First-principles data

α-cristobalite SiO2 cut along the (101) plane and hydroxylated to 4.9 Q³ Si–OH groups per nm², etch step (*O)3Sn(OH) + HF(g) + H2O(g) → (*O)3SnF + H2O(g) + H2O(g) (HF replacing OH, with H2O as the proton's relay; Sn in place of the reacting Si atom), 1.63 nm² supercell / RPBE//r²SCAN+rVV10 (remark: not checked against measurements; a lower adsorbed state, with the proton already passed, may exist) / pre-reaction coadsorption energy of the two molecules (negative values indicate binding): -0.82 eV
β-Si3N4(0001) with a mixed termination of 6.0 NH2 nm⁻² and 6.0 NH nm⁻², etch step (*N)2(*NH)Si(OH) + HF(g) + H2O(g) → (*N)2(*NH)SiF + H2O(g) + H2O(g) (HF replacing OH, with H2O as the proton's relay), 1.50 nm² supercell / HSE06-D3(BJ)//r²SCAN+rVV10 with a ωB97M-V cluster correction (remark: not checked against measurements) / pre-reaction coadsorption energy of the two molecules (negative values indicate binding): -1.21 eV / reaction energy from separated reactants to separated products: -0.23 eV / ΔE (separated reactants → adsorbed products): -1.19 eV / desorption energy E_des of both gas-phase products: 0.96 eV
Si(100)-(2×1), with one H on each dimer atom, etch step (*Si)2(*SiH)SiF + HF(g) + HF(g) → (*Si)(*SiH)SiF2 + *SiH + HF(g) (HF breaking the Si-Si back bond, with a second HF as the proton's relay), 1.18 nm² cell / r²SCAN+rVV10 (remark: not checked against measurements) / ΔE_co-ads of the two molecules prior to reaction (negative means binding): -0.79 eV / reaction energy from the separated reactants to the separated products: -0.87 eV / ΔE_rxn (separated reactants → adsorbed products, before desorption): -1.17 eV / energy change on desorption of the gaseous product: 0.30 eV